DFT results

Hole carriers in F6K2NaY in Fm-3m was studied in r²SCAN + SOC (remark: The holes are so heavy that they may hop rather than move in bands, which the calculation assumes), where its max. power factor/τ (T = 300 K) equals 29 ×10¹⁰ W/(m K² s), its max. power factor/τ (T = 600 K) equals 30 ×10¹⁰ W/(m K² s) and its max. power factor/τ (T = 900 K) equals 28 ×10¹⁰ W/(m K² s).
Within PBEsol+U, double perovskite IrLa2O6Zn (remark: without LO-TO splitting) is found to have a highest Γ-point phonon frequency of 661 1/cm.